crystal; space group; case; method; remark; electron affinity [eV]
HfSeTe; -; neutral Hf-site vacancy (next to 4 Se and 2 Te) in a sheet, 27-site supercell; HSE06; doubtful; 4.50
CrLaF6 (001); No. 225; 4.2-Å-thick slab; PBEsol+U; -; 4.05
AlIn4N2As3 (11-20); No. 160; 5.9-Å-thick slab; BLYP; -; 4.14
MnMgF4 (001); No. 15; 3.6-Å-thick slab; r²SCAN; -; 2.55
AlGa2N2P (100); No. 44; 10.2-Å-thick slab; GGA-PBEsol; -; 3.85
ZrSn2PtSe8; C2; sheet, 1 layer; rVV10; -; 5.30
SrHOBr (11-20); No. 186; 10.4-Å-thick slab; WC; -; 1.87
K2MgGeS4; C2; (100) surface, 10.6 Å film; r2SCAN+D3(BJ); -; 3.13